Simulation summary

formula	system	method	remark	result
a-InGaO (In:Ga = 2:1)	O atom (bonded to 3 In; 2.93 Å from the defect) at an O vacancy holding one H (charge +1; as H on metal; the missing O was bonded to 1 In and 2 Ga; nearest metals Ga at 1.9 Å, Ga at 2.5 Å, In at 2.6 Å, In at 2.9 Å and Ga at 3.6 Å)	LAK on r2SCAN geometries	such values missed their lab check; a learned potential made the glass	C_Q(¹⁷O) 4.85 MHz
a-InGaO (In:Ga = 1:5)	O atom (bonded to 3 Ga at 1.85 to 1.94 Å) (the lower in coupling of 2 such), quenched structure 5, no defects	r2SCAN with semicore states	such values missed their lab check; a learned potential made the glass	C_Q(¹⁷O) 4.87 MHz
amorphous phase of In-Ga-Zn-O with 2:1:2 cation stoichiometry	O atom (bonded to 1 In, 2 Ga and 1 Zn at 1.92 to 2.35 Å), quenched structure 5, no defects	LAK on r2SCAN geometries	such values missed their lab check; a learned potential made the glass	C_Q(¹⁷O) 2.27 MHz
amorphous In-Zn oxide (In:Zn = 5:1)	O atom (bonded to 2 In and 2 Zn; 3.76 Å from the defect) at an O vacancy holding two H (charge +2; as one H on metal and a hydroxyl; the missing O was bonded to 3 In; nearest metals In at 2.0 Å, In at 2.1 Å, In at 2.3 Å, Zn at 3.4 Å and In at 3.6 Å)	HSE06 on r2SCAN geometries	such values missed their lab check; a learned potential made the glass	C_Q(¹⁷O) 1.43 MHz
amorphous In-Ga-Zn oxide (In:Ga:Zn = 1:3:6)	O atom (bonded to 2 Ga and 1 Zn; 3.56 Å from the defect) at an O vacancy holding two H (charge +2; as one H on metal and a hydroxyl; the missing O was bonded to 1 Ga and 3 Zn; nearest metals Ga at 1.6 Å, Zn at 2.1 Å, Zn at 2.1 Å, Zn at 2.6 Å and In at 3.4 Å)	r²SCAN	such values missed their lab check; a learned potential made the glass	C_Q(¹⁷O) 4.55 MHz; η (EFG) 0.12
amorphous phase of In-Ga-Zn-O with 3:1:1 cation stoichiometry	O atom (bonded to 4 In; 3.76 Å from the defect) at interstitial H (charge +1; as a hydroxyl; nearest metals Ga at 2.4 Å, In at 2.6 Å, Ga at 2.6 Å, In at 2.9 Å and In at 2.9 Å)	LAK on r2SCAN geometries	such values missed their lab check; a learned potential made the glass	C_Q(¹⁷O) 1.20 MHz
amorphous phase of In-Ga-Zn-O with 1:3:2 cation stoichiometry	O atom (bonded to 1 In, 1 Ga and 2 Zn at 1.88 to 2.13 Å), quenched structure 6, no defects	r2SCAN with semicore states	such values missed their lab check; a learned potential made the glass	C_Q(¹⁷O) 1.85 MHz
amorphous phase of In-Ga-Zn-O with 1:4:1 cation stoichiometry	O atom (bonded to 2 Ga and 1 Zn; to 2 Ga and 2 Zn without the defect; 2.92 Å from the defect) at an O vacancy (charge 0; the missing O was bonded to 1 Ga and 2 Zn; nearest metals Zn at 1.5 Å, Ga at 1.7 Å, Zn at 1.9 Å, Ga at 3.2 Å and In at 3.6 Å)	HSE06 on r2SCAN geometries	such values missed their lab check; a learned potential made the glass; includes a lasting rearrangement of the glass	C_Q(¹⁷O) 5.10 MHz
amorphous form of Ga$_2$O$_3$	O atom (bonded to 3 Ga; 3.33 Å from the defect) at interstitial H (charge +1; as a hydroxyl; nearest metals Ga at 2.4 Å, Ga at 2.7 Å, Ga at 3.1 Å, Ga at 3.3 Å and Ga at 3.3 Å)	HSE06 on r2SCAN geometries	such values missed their lab check; a learned potential made the glass	C_Q(¹⁷O) 4.86 MHz
amorphous Ga-Zn oxide (Ga:Zn = 2:1)	O atom (bonded to 3 Ga; 3.09 Å from the defect) at interstitial H (charge +1; as a hydroxyl; nearest metals Ga at 2.4 Å, Zn at 2.5 Å, Ga at 2.6 Å, Ga at 3.0 Å and Ga at 3.1 Å)	LAK on r2SCAN geometries	such values missed their lab check; a learned potential made the glass	C_Q(¹⁷O) 3.81 MHz
amorphous InGaZnO4 of low density (5.53 g/cm³)	O atom (bonded to 3 Ga; 2.50 Å from the defect) at an O vacancy with one H 4.3 Å away (charge +1; as H on metal; the missing O was bonded to 3 Ga and 1 Zn; the metals nearest to the vacant site are Ga at 2.1 Å, Zn at 2.2 Å, Ga at 2.4 Å, Ga at 2.5 Å and Ga at 3.1 Å)	HSE06 on r2SCAN geometries	such values missed their lab check; a learned potential made the glass; the structure isn't a minimum in HSE06	C_Q(¹⁷O) 5.80 MHz
a-InGaO (In:Ga = 1:2)	O atom (bonded to 3 In and 1 Ga; 3.47 Å from the defect) at interstitial H (charge +1; as a hydroxyl; nearest metals Ga at 2.3 Å, In at 2.7 Å, Ga at 3.1 Å, In at 3.3 Å and Ga at 3.3 Å)	HSE06 on r2SCAN geometries	such values missed their lab check; a learned potential made the glass	C_Q(¹⁷O) 3.32 MHz
amorphous phase of In-Ga-Zn-O with 2:1:3 cation stoichiometry	O atom (bonded to 1 In and 3 Zn at 1.95 to 2.20 Å), quenched structure 4, no defects	LAK on r2SCAN geometries	such values missed their lab check; a learned potential made the glass	C_Q(¹⁷O) -3.25 MHz
amorphous phase of In-Ga-Zn-O with 3:2:1 cation stoichiometry	O atom (bonded to 1 Ga and 2 Zn at 1.80 to 1.95 Å), quenched structure 6, no defects	r2SCAN with semicore states	such values missed their lab check; a learned potential made the glass; the sign means little, as η is near 1	C_Q(¹⁷O) -4.18 MHz
a-InGaO (In:Ga = 3:1)	O atom (bonded to 3 In; 2.54 Å from the defect) at an O vacancy with one H 2.3 Å away (charge -1; as H on metal; the missing O was bonded to 4 In; the metals nearest to the vacant site are Ga at 1.6 Å, In at 2.2 Å, In at 2.3 Å, In at 2.6 Å and In at 3.7 Å)	LAK on r2SCAN geometries	such values missed their lab check; a learned potential made the glass; it may ionize in a larger cell; metals trap two of the electrons, and in HSE06 such forms are almost never as stable as charge +1	C_Q(¹⁷O) 4.61 MHz
amorphous In-Ga-Zn oxide (In:Ga:Zn = 2:3:1)	O atom (bonded to 1 In and 2 Ga at 1.84 to 2.43 Å), defect-free, quenched sample 6	LAK on r2SCAN geometries	such values missed their lab check; a learned potential made the glass	C_Q(¹⁷O) 5.71 MHz